Computed values

Zr₃RuN (Cmcm) by r2SCAN meta-GGA -> Drude plasma energy ħΩ_p 2.63 eV, root-mean-square Fermi velocity 2.26 ×10⁵ m/s, product of electrical resistivity ρ and carrier mean free path λ 18.1 ×10⁻¹⁶ Ω m², lowest Drude plasma frequency 1.73 eV, plasma frequency along the direction where it is highest 3.44 eV, best-axis ρλ 11.5 ×10⁻¹⁶ Ω m²
LaPd₅In₂ (Immm) by r2SCAN meta-GGA -> Drude plasma energy ħΩ_p 4.14 eV, root-mean-square Fermi velocity 5.75 ×10⁵ m/s, product of electrical resistivity ρ and carrier mean free path λ 18.3 ×10⁻¹⁶ Ω m², lowest Drude plasma frequency 2.99 eV, plasma frequency along the direction where it is highest 4.87 eV, best-axis ρλ 14.2 ×10⁻¹⁶ Ω m²
Ta₃Ni₂Si (Fd3̄m) by r2SCAN meta-GGA -> Drude plasma energy ħΩ_p 1.55 eV, root-mean-square Fermi velocity 1.42 ×10⁵ m/s, product of electrical resistivity ρ and carrier mean free path λ 31.1 ×10⁻¹⁶ Ω m²
Ti4Ru3Rh (Pmmm) by r2SCAN meta-GGA -> Drude plasma energy ħΩ_p 4.11 eV, root-mean-square Fermi velocity 5.07 ×10⁵ m/s, product of electrical resistivity ρ and carrier mean free path λ 15.3 ×10⁻¹⁶ Ω m², lowest Drude plasma frequency 3.37 eV, plasma frequency along the direction where it is highest 4.63 eV, best-axis ρλ 11.6 ×10⁻¹⁶ Ω m²
LuScO₂ (R3̄m) by r2SCAN meta-GGA -> Drude plasma energy ħΩ_p 1.51 eV, root-mean-square Fermi velocity 2.87 ×10⁵ m/s, product of electrical resistivity ρ and carrier mean free path λ 67.8 ×10⁻¹⁶ Ω m², lowest Drude plasma frequency 0.62 eV, plasma frequency along the direction where it is highest 1.80 eV, best-axis ρλ 49.0 ×10⁻¹⁶ Ω m²
Hf₅Sn₃N (P6₃/mcm) by r2SCAN meta-GGA -> Drude plasma energy ħΩ_p 2.60 eV, root-mean-square Fermi velocity 3.50 ×10⁵ m/s, product of electrical resistivity ρ and carrier mean free path λ 27.2 ×10⁻¹⁶ Ω m², lowest Drude plasma frequency 2.18 eV, plasma frequency along the direction where it is highest 3.28 eV, best-axis ρλ 18.2 ×10⁻¹⁶ Ω m²
La₄AlGe₃ (Pmm2) by r2SCAN meta-GGA -> Drude plasma energy ħΩ_p 2.50 eV, root-mean-square Fermi velocity 3.49 ×10⁵ m/s, product of electrical resistivity ρ and carrier mean free path λ 29.3 ×10⁻¹⁶ Ω m², lowest Drude plasma frequency 1.59 eV, plasma frequency along the direction where it is highest 3.66 eV, best-axis ρλ 14.5 ×10⁻¹⁶ Ω m²
Ti₂Ni₉Rh (P4/mmm) by r2SCAN meta-GGA -> Drude plasma energy ħΩ_p 2.79 eV, root-mean-square Fermi velocity 2.17 ×10⁵ m/s, product of electrical resistivity ρ and carrier mean free path λ 18.2 ×10⁻¹⁶ Ω m², lowest Drude plasma frequency 0.98 eV, plasma frequency along the direction where it is highest 3.35 eV, best-axis ρλ 12.9 ×10⁻¹⁶ Ω m²
Ba2CuSb2 (C2/m) by r2SCAN+rVV10 -> Drude plasma energy ħΩ_p 0.51 eV, root-mean-square Fermi velocity 2.52 ×10⁵ m/s, product of electrical resistivity ρ and carrier mean free path λ 541 ×10⁻¹⁶ Ω m², lowest Drude plasma frequency 0.29 eV, plasma frequency along the direction where it is highest 0.71 eV, best-axis ρλ 321 ×10⁻¹⁶ Ω m²
Y₃Pd₄Si₄ (Immm) by r2SCAN meta-GGA -> Drude plasma energy ħΩ_p 3.01 eV, root-mean-square Fermi velocity 3.32 ×10⁵ m/s, product of electrical resistivity ρ and carrier mean free path λ 20.5 ×10⁻¹⁶ Ω m², lowest Drude plasma frequency 2.61 eV, plasma frequency along the direction where it is highest 3.49 eV, best-axis ρλ 16.8 ×10⁻¹⁶ Ω m²
LaRu₂Zn₂B (P4/mmm) by r2SCAN meta-GGA -> Drude plasma energy ħΩ_p 3.20 eV, root-mean-square Fermi velocity 3.84 ×10⁵ m/s, product of electrical resistivity ρ and carrier mean free path λ 20.6 ×10⁻¹⁶ Ω m², lowest Drude plasma frequency 3.15 eV, plasma frequency along the direction where it is highest 3.30 eV, best-axis ρλ 19.8 ×10⁻¹⁶ Ω m²
Ca₄LaY₃Se₈ (R3̄m) by r2SCAN+rVV10 -> Drude plasma energy ħΩ_p 4.03 eV, root-mean-square Fermi velocity 6.47 ×10⁵ m/s, product of electrical resistivity ρ and carrier mean free path λ 20.5 ×10⁻¹⁶ Ω m², lowest Drude plasma frequency 3.31 eV, plasma frequency along the direction where it is highest 4.35 eV, best-axis ρλ 17.9 ×10⁻¹⁶ Ω m²